Calculated properties

formula & space group & system & method & remark & result & expt. \\
\hline
lautite (CuAsS) & - & (010) facet, 7.7-Å-thick slab & r²SCAN & - & density of states within about 0.2 eV of the Fermi level 0.295 states/eV per atom & - \\
(11$\bar{2}$0)-oriented TaP surface & P$\bar{6}$m2, no. 187 & 6.6-Å-thick slab & GGA-PBE & - & density of states within about 0.2 eV of the Fermi level 0.534 states/eV per atom & - \\
(100)-oriented MnP-type NiGe surface & - & 5.3-Å-thick slab & DFT-LDA & - & density of states within about 0.2 eV of the Fermi level 0.527 states/eV per atom & - \\
(100)-oriented Pt$_4$GeSi surface & C2/m, no. 12 & 10.0-Å-thick slab & GGA-PBEsol & - & density of states within about 0.2 eV of the Fermi level 0.285 states/eV per atom & - \\
(010)-oriented NiTiGe$_2$ surface & Pmn2$_1$, no. 31 & 11.5-Å-thick slab & DFT-LDA & - & density of states within about 0.2 eV of the Fermi level 0.587 states/eV per atom & - \\
PbCdPd$_4$La$_2$ & P$\bar{3}$m1, no. 164 & - & revPBE & - & density of states within about 0.2 eV of the Fermi level 0.582 states/eV per atom & - \\
(100)-oriented NiIrSi$_2$ surface & Pmn2$_1$, no. 31 & 3.5-Å-thick slab & GGA-PBE & - & density of states within about 0.2 eV of the Fermi level 0.708 states/eV per atom & - \\
Nb3Co8 & C2/m & (100) surface, 4.0 Å film & GGA-PBE & - & density of states within about 0.2 eV of the Fermi level 1.327 states/eV per atom; spin polarisation near the Fermi level -52.30 %; largest spin moment on one atom 1.346 μB & - \\
Ba2AgAuBi2 & P-6m2 & (11-20) surface, 7.5 Å film & GGA-PBE & doubtful & density of states within about 0.2 eV of the Fermi level 0.178 states/eV per atom & - \\
(110)-oriented NbC surface & F$\bar{4}$3m, no. 216 & 10.2-Å-thick slab & GGA-PBE & - & density of states within about 0.2 eV of the Fermi level 0.466 states/eV per atom & - \\
(110)-oriented gamma-AlTi surface & - & 11.9-Å-thick slab & GGA-PBEsol & - & density of states within about 0.2 eV of the Fermi level 0.915 states/eV per atom & - \\
NbMoSe4 & Cm & sheet, 2 layers & DFT-LDA & - & density of states within about 0.2 eV of the Fermi level 0.652 states/eV per atom & - \\
FeMn & Pm-3m & (110) surface, 5.9 Å film & GGA-PBEsol & doubtful: the cells may differ in a second way, such as a distortion that only some of them made, so their differences needn't come from the stated change & density of states within about 0.2 eV of the Fermi level 1.532 states/eV per atom & - \\
(100)-oriented PdPt$_4$ surface & C2/m, no. 12 & 12.0-Å-thick slab & PW91 & - & density of states within about 0.2 eV of the Fermi level 1.813 states/eV per atom & - \\
(001)-oriented PbMg surface & C2/m, no. 12 & 10.7-Å-thick slab & r2SCAN+rVV10 & - & density of states within about 0.2 eV of the Fermi level 0.439 states/eV per atom & - \\
rutile VO2 & P42/mnm & (100) surface, 11.4 Å film & BLYP & doubtful & density of states within about 0.2 eV of the Fermi level 0.708 states/eV per atom & - \\
Zn$_2$CaSb$_2$ & P$\bar{3}$m1, no. 164 & - & GGA-PBEsol & - & density of states within about 0.2 eV of the Fermi level 0.049 states/eV per atom & - \\
GaTa$_2$C & - & film, in (10$\bar{1}$0) orientation,, ca. 8 Å thick, in the ordered crystal's own setting, outermost Ga sites occupied by Li & GGA-PBE & - & density of states within about 0.2 eV of the Fermi level 0.530 states/eV per atom & - \\
(110)-oriented GaAlAu surface & F$\bar{4}$3m, no. 216 & 4.3-Å-thick slab & PBEsol+D3(BJ) & - & density of states within about 0.2 eV of the Fermi level 0.461 states/eV per atom & - \\
ReMoS$_2$Te$_2$ & Cm, no. 8 & free-standing 2D crystal, 2-layer-thick film & r2SCAN+rVV10 & - & density of states within about 0.2 eV of the Fermi level 0.405 states/eV per atom & - \\
1T-LiTiS2 & P-3m1 & - & GGA-PBE & - & density of states within about 0.2 eV of the Fermi level 0.495 states/eV per atom; mean Fermi velocity 3.815 10⁵ m/s & - \\
(10$\bar{1}$0)-oriented IrRu surface & P$\bar{3}$m1, no. 164 & 9.4-Å-thick slab & GGA-PBE & - & density of states within about 0.2 eV of the Fermi level 1.329 states/eV per atom & - \\
(100)-oriented ZrHfN$_2$ surface & Pmmn, no. 59 & 7.9-Å-thick slab & GGA-PBE & - & density of states within about 0.2 eV of the Fermi level 0.521 states/eV per atom & - \\
(0001)-oriented In surface & P6$_3$/mmc, no. 194 & 13.6-Å-thick slab & PBEsol+SOC & doubtful & density of states within about 0.2 eV of the Fermi level 0.523 states/eV per atom & - \\
(11$\bar{2}$0)-oriented Al$_2$Ga$_2$PdGe surface & R3m, no. 160 & 8.6-Å-thick slab & GGA-PBE & - & density of states within about 0.2 eV of the Fermi level 0.325 states/eV per atom & - \\
TaCrO$_4$ & Cmmm, no. 65 & - & AM05 & - & density of states within about 0.2 eV of the Fermi level 0.141 states/eV per atom; spin polarisation near the Fermi level 98.13 %; largest spin moment on one atom 2.332 μB & - \\
(11$\bar{2}$0)-oriented rhombohedral Bi surface & R$\bar{3}$m, no. 166 & 13.7-Å-thick slab & GGA-PBE & - & density of states within about 0.2 eV of the Fermi level 0.282 states/eV per atom & - \\
(11$\bar{2}$0)-oriented InAg surface & P3m1, no. 156 & 6.2-Å-thick slab & rSCAN & doubtful & density of states within about 0.2 eV of the Fermi level 0.249 states/eV per atom & - \\
SnAu & - & film, in (10$\bar{1}$0) orientation,, thickness ~12 Å, Ag replacing the outermost Sn atoms & GGA-PBE & doubtful & density of states within about 0.2 eV of the Fermi level 0.374 states/eV per atom & - \\
bcc Fe & Im-3m & - & GGA-PBE & - & density of states within about 0.2 eV of the Fermi level 0.965 states/eV per atom; mean Fermi velocity 3.970 10⁵ m/s; spin polarisation near the Fermi level 45.85 %; largest spin moment on one atom 2.200 μB & ordered moment 2.22 μB (bcc, for Fe, polarised neutron diffraction) \\
SnNi$_2$Sc$_2$ & P4/mbm, no. 127 & - & r²SCAN & - & density of states within about 0.2 eV of the Fermi level 0.645 states/eV per atom & - \\
Zr4CN3 & C2/m & (010) surface, 6.4 Å film & r²SCAN & - & density of states within about 0.2 eV of the Fermi level 0.597 states/eV per atom & - \\